[PBEsol+D3] Ga3P2As [Cm]: mean electron mass = 0.16 electron masses